## orthorhombic O6Pb3Ti [No. 36]
r2SCAN + spin-orbit coupling results
valence-band spin splitting: 2 meV
spin splitting Δ_CB: 0.00 meV